DFT results

According to r2SCAN-D4//ωB97X-D3(BJ), the gas-phase dissociative ionization e⁻ + SiH3(SH) → SiH2(SH)⁺ + H + 2 e⁻ (remark: not checked against measurements) has a thermochemical threshold energy at 0 K of 11.06 eV.

According to ωB97M-V//ωB97X-D3(BJ), the gas-phase dissociative electron attachment e⁻ + RuCl2Br2 → RuClBr2 + Cl⁻ (remark: not checked against measurements) has a thermochemical threshold energy at 0 K of -1.16 eV.

At the PBE0-D3(BJ)//ωB97X-D3(BJ) level, the gas-phase ion-pair formation e⁻ + Zn(Me-amd)2 → Zn(Me-amd)⁺ + Me-amd⁻ + e⁻ (Me-amd: N,N'-dimethylacetamidinato) (remark: not checked against measurements) shows a thermochemical threshold energy at 0 K of 8.56 eV.

At the r2SCAN-D4//ωB97X-D3(BJ) level, dissociative electron attachment to gas-phase CoCl₂(NH₂) yielding CoCl(NH₂)⁻ + Cl (remark: not checked against measurements) shows a thermochemical threshold energy at 0 K of 1.17 eV.

According to PBE0-D3(BJ)//ωB97X-D3(BJ), the gas-phase dissociative electron attachment e⁻ + RuCpMe(CO)2 → RuCpMe(CO)⁻ + CO (remark: not checked against measurements) has a thermochemical threshold energy at 0 K of 0.93 eV.

According to r2SCAN-D4//ωB97X-D3(BJ), the gas-phase dissociative ionization e⁻ + Te(vinyl)2 → Te(vinyl)⁺ + C2H3 + 2 e⁻ (remark: not checked against measurements) has a thermochemical threshold energy at 0 K of 10.60 eV.

According to r2SCAN-D4//ωB97X-D3(BJ), the gas-phase electron-impact dissociative ionization e + SnHCl₃ → SnHCl₂⁺ + Cl + 2e (remark: not checked against measurements) has a thermochemical threshold energy at 0 K of 11.99 eV.

According to B2GP-PLYP-D3(BJ)//ωB97X-D3(BJ), the gas-phase ion-pair formation e⁻ + MnOCl → MnO⁺ + Cl⁻ + e⁻ (remark: not checked against measurements) has a thermochemical threshold energy at 0 K of 8.78 eV.

According to ωB97M-V//ωB97X-D3(BJ), the gas-phase dissociative ionization e⁻ + SnH2Ph → SnHPh⁺ + H + 2 e⁻ (remark: not checked against measurements) has a thermochemical threshold energy at 0 K of 9.77 eV.

According to PBE0-D3(BJ)//ωB97X-D3(BJ), the gas-phase ion-pair formation e⁻ + Rh(allyl)(CO)2 → Rh(CO)2⁻ + allyl⁺ + e⁻ (remark: not checked against measurements) has a thermochemical threshold energy at 0 K of 9.34 eV.

According to PBE0-D3(BJ)//ωB97X-D3(BJ), the gas-phase dissociative electron attachment e⁻ + SiCl2(OtBu) → SiCl2⁻ + OtBu (remark: not checked against measurements) has a thermochemical threshold energy at 0 K of 1.83 eV.

According to r2SCAN-D4//ωB97X-D3(BJ), the gas-phase electron-impact dissociative ionization e + GeFBr → GeBr⁺ + F + 2e (remark: not checked against measurements) has a thermochemical threshold energy at 0 K of 12.78 eV.

At the B2GP-PLYP-D3(BJ)//ωB97X-D3(BJ) level, the gas-phase ion-pair formation e⁻ + In(OMe) → In⁺ + OCH3⁻ + e⁻ (remark: not checked against measurements) shows a thermochemical threshold energy at 0 K of 7.71 eV.

According to PBE0-D3(BJ)//ωB97X-D3(BJ), the gas-phase dissociative ionization e⁻ + GeCl2(OtBu) → GeCl2 + OtBu⁺ (rearranged) + 2 e⁻ (remark: not checked against measurements) has a thermochemical threshold energy at 0 K of 7.64 eV.

According to PBE0-D3(BJ)//ωB97X-D3(BJ), the gas-phase electron-impact dissociative ionization Ir(CO)₃(NO) + e⁻ → CO⁺ + Ir(CO)₂(NO) + 2e⁻ (remark: not checked against measurements) has a thermochemical threshold energy at 0 K of 15.46 eV.

At the r2SCAN-D4//ωB97X-D3(BJ) level, the gas-phase dissociative electron attachment e⁻ + GeMe2(OH)2 → GeMe2(OH) + OH⁻ (remark: not checked against measurements) shows a thermochemical threshold energy at 0 K of 2.81 eV.

At the r2SCAN-D4//ωB97X-D3(BJ) level, the gas-phase dissociative ionization e⁻ + Hf(MeCp)2(OMe) → Hf(MeCp)(OMe) + MeCp⁺ + 2 e⁻ (remark: not checked against measurements; a ground state's spin is unsure) shows a thermochemical threshold energy at 0 K of 12.18 eV.

At the B2GP-PLYP-D3(BJ)//ωB97X-D3(BJ) level, the gas-phase ion-pair formation e⁻ + Si2H5(NiPr2) → SiH3SiHN(CH(CH3)2)2⁺ + H⁻ + e⁻ (parent molecule: (diisopropylamino)disilane) (remark: not checked against measurements) shows a thermochemical threshold energy at 0 K of 8.73 eV.

According to B2GP-PLYP-D3(BJ)//ωB97X-D3(BJ), gas-phase negative ion formation via e⁻ + AlH(OH) → Al(OH) + H⁻ (remark: not checked against measurements) has a thermochemical threshold energy at 0 K of 0.94 eV.

At the r2SCAN-D4//ωB97X-D3(BJ) level, the gas-phase reaction e + TiF₃Cl → TiF₂Cl + F⁺ + 2e (remark: not checked against measurements) shows a thermochemical threshold energy at 0 K of 23.43 eV.

According to r2SCAN-D4//ωB97X-D3(BJ), the gas-phase dissociative ionization e⁻ + RhCp(thf) → Rh(thf) + Cp⁺ + 2 e⁻ (thf: tetrahydrofuran) (remark: not checked against measurements; a ground state's spin is unsure) has a thermochemical threshold energy at 0 K of 11.82 eV.

According to CCSD(T)//ωB97X-D3(BJ), the gas-phase negative-ion formation process PbBr + e⁻ → Br + Pb⁻ (remark: not checked against measurements) has a thermochemical threshold energy at 0 K of 2.23 eV.

According to PBE0-D3(BJ)//ωB97X-D3(BJ), the gas-phase reaction e + WOBr₂ → WOBr + Br⁺ + 2e (remark: not checked against measurements; a ground state's spin is unsure) has a thermochemical threshold energy at 0 K of 15.80 eV.

At the B2GP-PLYP-D3(BJ)//ωB97X-D3(BJ) level, the gas-phase dissociative electron attachment e⁻ + TiCl2(OH)2 → TiCl(OH)2⁻ + Cl (remark: not checked against measurements; a ground state's spin is unsure) shows a thermochemical threshold energy at 0 K of 3.52 eV.

At the ωB97M-V//ωB97X-D3(BJ) level, the gas-phase dissociative ionization e⁻ + AlH2(hmds) → AlH2⁺ + hmds + 2 e⁻ (hmds: bis(trimethylsilyl)amido) (remark: not checked against measurements) shows a thermochemical threshold energy at 0 K of 11.82 eV.

According to B2GP-PLYP-D3(BJ)//ωB97X-D3(BJ), the gas-phase dissociative electron attachment e⁻ + SnH3Ph → SnH3⁻ + Ph (remark: not checked against measurements) has a thermochemical threshold energy at 0 K of 1.57 eV.

At the PBE0-D3(BJ)//ωB97X-D3(BJ) level, the production of OH⁻ plus Ti(OH)₃ by dissociative attachment of a free electron to vapor-phase Ti(OH)₄ (remark: not checked against measurements) shows a thermochemical threshold energy at 0 K of 2.81 eV.

According to CCSD(T)//ωB97X-D3(BJ), dissociative electron attachment to gas-phase GaHCl₂ yielding GaHCl⁻ + Cl (remark: not checked against measurements) has a thermochemical threshold energy at 0 K of 2.37 eV.

According to r2SCAN-D4//ωB97X-D3(BJ), the gas-phase electron-impact dissociative ionization e + OsBr₄ → OsBr₃⁺ + Br + 2e (remark: not checked against measurements; a ground state's spin is unsure) has a thermochemical threshold energy at 0 K of 10.95 eV.

At the r2SCAN-D4//ωB97X-D3(BJ) level, the gas-phase dissociative electron attachment e⁻ + FeCp(SiH3)(CO)2 → FeCp(CO)2 + SiH3⁻ (remark: not checked against measurements; the double hybrid and the other functionals disagree) shows a thermochemical threshold energy at 0 K of 1.24 eV.

At the B2GP-PLYP-D3(BJ)//ωB97X-D3(BJ) level, the gas-phase dissociative electron attachment e⁻ + HCl → Cl⁻ + H (remark: not checked against measurements) shows a thermochemical threshold energy at 0 K of 0.75 eV.

According to B2GP-PLYP-D3(BJ)//ωB97X-D3(BJ), dissociative ionization of gaseous Ni(NH₂)₂ to Ni(NH₂)⁺ + NH₂ + 2e⁻ by electron impact (remark: not checked against measurements) has a thermochemical threshold energy at 0 K of 10.45 eV.